DFT results

At the r2SCAN+rVV10 level, the reaction Ge (adatom) + Si (top layer) → Ge (top layer) + Si (adatom) (an adatom's exchange into the top layer) on clean (001) surface of silicon with 2×1 periodicity (surface supercell of 2.36 nm²) (remark: a bare dimer is flat rather than buckled in some state) shows a zero-point vibrational energy (ZPVE) correction to the reaction energy of -0.01 eV.

At the r2SCAN+rVV10 level, the reaction SiH2CH3* + H* → SiH2* + CH4(g) (elimination from an adsorbed fragment; the group's CH3 leaves with the other site's H) at the two atoms of one dimer (Si-SiH2CH3 and Si-H) on otherwise H-covered Si(001)-2×1 (2.36 nm² cell) (remark: the path's product lies well above the lowest) shows a difference in zero-point energy between the separated products and the reactant state (products minus reactant) of -0.02 eV.

According to r2SCAN+rVV10, the reaction SiCl4 → SiCl3* + Cl* (dissociative adsorption) on bare Ru(0001) facet (surface supercell of 1.01 nm²) (remark: other bonds change too) has a ZPE correction to the reaction energy, separated reactants → product of 0.00 eV.

At the r2SCAN+rVV10 level, the reaction GeH3* + H* → GeH2* + H2(g) (elimination from an adsorbed fragment; the group's H leaves with the other site's H) at the two atoms of one dimer (Ge-GeH3 and Ge-H) on otherwise H-passivated Ge(001)-2×1 surface (surface supercell of 2.56 nm²) (remark: the path's product lies well above the lowest) shows a difference in zero-point energy between the separated products and the reactant state (products minus reactant) of -0.15 eV.

At the r2SCAN+rVV10 level, the ligand transfer F* + SiCl4 → Cl* + SiFCl3, which hands Cl to a top Hf atom (originally bonded to 5 F and 3 O; already with 2 Cl in place of as many F; already 2.8 Å from its original site) on m-HfO2(-111) fluorinated to 18.3 F per nm² (cell area 1.31 nm²) (remark: other bonds change too; the starting surface has a lower form; the surface is metastable, as it has a lower form) shows a ZPVE correction to ΔE_rxn (separated products relative to separated reactants) of 0.00 eV.

According to r2SCAN+rVV10, the etch step (*O)3Si(CH3) + F(g) → (*O)3Si(CH2•) + HF(g) (F• taking H) on hydroxylated α-cristobalite SiO2(101) with 4.9 single silanols per nm² (cell area 1.63 nm²) has a ZPVE correction to ΔE_rxn (separated products relative to separated reactants) of -0.11 eV.

According to r2SCAN+rVV10, the etch step *Ga + *OH + HCl(g) → *Ga-Cl + H2O(g) (HCl turning OH into H2O) on GaN(10-10) with coadsorbed OH (one on each surface Ga) and H (one on each surface N) (in-plane cell area of 0.99 nm²) has a ΔE_ZPE (separated reactants → separated products) of 0.05 eV.

According to r2SCAN+rVV10, the etch step (*N)2(*NH)SiBr + H2O(g) → (*N)2SiBr(OH)···*NH2 (H2O adding across the Si-N back bond (to *NH)) on NH2/NH-terminated β-Si3N4(0001) (6.0 NH2/nm², 6.0 NH/nm²) (in-plane cell area of 1.50 nm²) (remark: other bonds change too; the product isn't quite the equation's) has a zero-point energy correction to the reaction energy relative to the separated reactants of 0.11 eV.

According to r2SCAN+rVV10, the reaction PH2* → PH* + H* (decomposition of an adsorbed fragment; the group's H moves to a surface Si atom that is three or more bonds from its site, and its P atom bonds to a surface Si atom that is two bonds from its site) at the two atoms of one dimer (Si-PH2 and Si-H) on otherwise bare Si(001)-(2×1) with one C atom immediately beneath the site (surface supercell of 2.36 nm²) (remark: the initial surface has a lower form) has a zero-point vibrational energy (ZPVE) correction to the reaction energy of 0.02 eV.